{"formula": "free-standing (011) slab of nonpolar orthorhombic (Pbcn) Hf₀.₅Zr₀.₅O₂ with 8 cation layers", "case": "cations ordered in alternating Hf and Zr planes, 2 H₂O added to each face of the 38 Å² surface cell, Miller indices for a 4.9 × 5.7 × 5.2 Å cell", "xc": "PBEsol on r2SCAN+rVV10 geometries", "remark": "the same calculation in r2SCAN+rVV10 missed its lab check; it may have no barrier to the lower form; only metastable", "specific surface energy (mean of both faces, relative to the crystal and free H2O at 0 K) [J/m2]": 0.30, "reaction energy per H₂O taken up by the bare film (negative if exothermic) [eV]": -1.525}
{"formula": "Co", "sg": "P63/mmc", "case": "(20-21) surface, unreconstructed, terrace ending in a close pair of planes, vicinal to (10-10), second lowest-energy edge termination in PBEsol, whose least coordinated atom is Co with 6 neighbours", "lab value": "Co (Fm-3m): mean surface energy 1.95 J/m² (solid-vapour, near melting point)", "xc": "LDA on rescaled PBEsol geometries", "remark": "not checked against measurements", "specific surface energy [J/m2]": 3.45}